Calculated properties

| crystal | case | method | remark | highest occupied level of the slab's upper half (relative to vacuum) [eV] | lowest unoccupied level of the slab's upper half (relative to vacuum) [eV] |
|---|---|---|---|---|---|
| germanium (100)-(2×1) with a single chlorine on each dimer atom, after 4.7 Cl per nm² are replaced by fluorine | surface unit cell of 1.28 nm² | r2SCAN+rVV10 | this method missed its lab check on level shifts | -6.95 | -5.62 |
| (11$\bar{2}$0) face of 4H-SiC, initially bare, after uptake of 1.9 Br per square nanometre | surface unit cell of 1.07 nm² | HSE06//r2SCAN+rVV10 | r2SCAN+rVV10 missed its lab check on level shifts | -5.98 | -4.41 |
| tetragonal SrTiO$_3$(001) in a reconstructed, hydroxylated SrO-terminated form with OH shared between two Sr and lattice OH, after adsorption of 1.7 HF nm⁻² | surface unit cell of 1.21 nm² | r2SCAN+rVV10 | - | -5.60 | -3.00 |
| β-Si$_3$N$_4$(10$\bar{1}$0) with 4.5 NH$_2$ and 4.5 NH per nm², after F-for-NH$_2$ exchange at 0.8 per nm² | surface unit cell of 1.32 nm² | HSE06//r2SCAN+rVV10 | - | -5.64 | -0.77 |
| GaN (10$\bar{1}$0) slab, F-capped at every top Ga and H-capped at every top N, with 2.0 HF/nm² adsorbed | surface unit cell of 0.99 nm² | HSE06//r2SCAN+rVV10 | - | -8.82 | -4.97 |
| AlN(0001) with 75% of the surface Al atoms terminated by OH and 25% by H$_2$O, after adsorption of 2.0 HF/nm² | surface unit cell of 1.00 nm² | HSE06//r2SCAN+rVV10 | a rebuilt layer, which a real surface needn't reach; the polar slab has an unscreened field; the starting surface has a lower form | -8.37 | -2.44 |
| clean (2×2) adatom-reconstructed Si(111) surface, with rest atoms, after uptake of 3.9 I atoms/nm² | surface unit cell of 1.53 nm² | HSE06//r2SCAN+rVV10 | a rebuilt layer, which a real surface needn't reach; r2SCAN+rVV10 missed its lab check on level shifts | -5.70 | -4.10 |
| bare InP(110) following oxygen adsorption, 12.2 × 10¹⁴ cm⁻² O added | surface unit cell of 1.47 nm² | r2SCAN+rVV10 | a rebuilt layer, which a real surface needn't reach; this method missed its lab check on level shifts | -5.96 | -4.36 |
| ($\bar{1}$11) surface of monoclinic ZrO$_2$, bare at first, then loaded with 3.0 HF per nm² | surface unit cell of 1.33 nm² | r2SCAN+rVV10 | a rebuilt layer, which a real surface needn't reach | -6.98 | -2.53 |
| initially bare Si$_{0.5}$Ge$_{0.5}$(100)-p(2×2) with buckled dimers after adsorption of 1.6 H per nm² | surface unit cell of 1.23 nm² | r2SCAN+rVV10 | one random arrangement of the alloy; this method missed its lab check on level shifts | -5.18 | -4.66 |